| Compound | Case | Method | Remark | Shortest adsorbate–surface Ta–O distance [Å] | Shortest H-bond distance r(H···F), surface O-H donor [Å] | Largest adsorption-induced change in Ta-F bond length [Å] |
|---|---|---|---|---|---|---|
| TaF5 adsorbed on α-cristobalite SiO2(101) with 2.4 OSiMe3 and 2.4 OH per nm² | coverage 0.61 per nm², intact | r2SCAN+rVV10 | distant slab atoms move, so it may depend on the cell's size; one of several forms of this termination | 2.22 | 1.89 | 0.060 |